DFT results

## Me-amd* + BH* formation from BHN(C(CH3)(NCH3))(CH3)* on a (0001)-oriented Ru surface, Me-amd: N,N'-dimethylacetamidinate
harmonic transition-state theory on RPBE//rev-vdW-DF2 results
log10 of the forward rate constant in s⁻¹ at 200 °C: 5.5
log10 of the forward rate constant in s⁻¹ at 300 °C: 7.1
log10 of the forward rate constant in s⁻¹ at 400 °C: 8.2
300 °C reverse rate constant per site at unit coverages, log10(k/s⁻¹): 8.9